Simulation summary

1. Ca2AgBiS4 (space group Fmm2), Ca vacancy: r2SCAN with HSE06 band edges (remark: further charges may be stable) ε(−1/−2) − E_v 0.28 eV, E_c − ε(−1/−2) 1.03 eV
2. Sr2PO3N (space group Pnma, No. 62), V_N center: DD-RSH-CAM ε(+2/+1) − E_v 1.38 eV, E_c − ε(+2/+1) 5.30 eV
3. ordered AlSb0.5As0.5 (space group P-4m2, No. 115), Mg_Al center: r2SCAN+rVV10 with HSE06 band edges (remark: further charges may be stable) number of unpaired electrons in the 0 charge state 1, number of unpaired electrons in the -1 charge state 0.00
4. (1 1 0)-oriented MgSc2O4 surface (space group Fd-3m, No. 227), a half-occupied layer of O termination above a half-occupied layer of Sc, a half-occupied layer of O and MgScO2, from the bulk band edges: DFT (r2SCAN) IP 6.63 eV
5. ordered Mg0.8Zn0.2O (space group C2/m, No. 12), Li_Mg center, 4i position, fractional coordinates 0.2, 0, 0.8: r2SCAN with HSE06 band edges (remark: further charges may be stable) emission linewidth at 300 K for electron capture by the 0 charge state 0.64 eV
6. CaF2 (space group Fm-3m), Na on Ca's site next to Na on Ca's site: DFT (r2SCAN) binding energy of the complex for Na_Ca⁰ + Na_Ca⁰ → (Na_Ca–Na_Ca)⁰ (positive if bound) 0.17 eV, binding energy of the complex for Na_Ca⁻¹ + Na_Ca⁰ → (Na_Ca–Na_Ca)⁻¹ (positive if bound) 0.23 eV, binding energy of the complex for Na_Ca⁻¹ + Na_Ca⁻¹ → (Na_Ca–Na_Ca)⁻² (positive if bound) -0.53 eV
7. Ni7Pt (space group Fm-3m), (110) surface, ending in half a plane of Ni over Ni3Pt: DFT (r2SCAN) sphere-integrated magnetic moment of the topmost nickel atoms 0.92 μ_B
8. Sc2O3, Cl diffusing interstitially, bixbyite, q = -1: RPA+ on r2SCAN's orbitals (remark: In r2SCAN a form with the displaced host atom further from the guest, or the host further rearranged, lies up to 0.6 eV below the lowest compact form; this method missed its lab check) migration energy E_m for 3D transport 1.83 eV
9. CsTmZnTe3 (space group Cmcm, No. 63), Tm_Cs center: r2SCAN+rVV10 with HSE06 band edges (remark: further charges may be stable) number of unpaired non-4f electrons (q = +2) 0.00, number of unpaired non-4f electrons (q = +1) 1
10. AlB2-type ZrB2 (space group P6/mmm), dilute Al solute: DFT (r2SCAN) (remark: it replaces Zr; with a chemical potential of -3.19 eV for the replaced atom) heat of solution ΔH_sol from the pure element 0.39 eV
11. CuMg2GaSe4 (space group I-42m, No. 121), N_Se center: hybrid DFT (HSE06) (remark: further charges may be stable) ε(0/−1) − E_v 0.42 eV, E_c − ε(0/−1) 1.79 eV
12. monoclinic ZrO2 (space group P21/c, No. 14), C_O–F_i: hybrid DFT (HSE06) (remark: C_O–F_i(-1) can rearrange into a lower defect; the host may rearrange around C_O–F_i(-1); C_O–F_i can rearrange into a lower defect) total magnetisation (charge state -1) 0 μ_B